First-principles data

Crystal & Symmetry & System & Method & Remark & net magnetization [Bohr magnetons per atom] \\
\hline
Co₃PtNi₂ & P2/m, No. 10 & +2.25% uniaxial strain along [010] & PBEsol & - & 1.14 \\
HfZrIr₂Co₂In₂ & P4̄m2, No. 115 & -1.6% biaxial strain in the (001) plane & v2-sregTM & - & 0.25 \\
MnCuCo4Sn2 & P4/mmm & +0.75% biaxial strain in the (001) plane & r²SCAN & doubtful: it relaxed to a cell whose proportions differ from the given one's by over 8% & 0.98 \\
NdAgIn3 & I4mm & - & HSE06 & - & 0.61 \\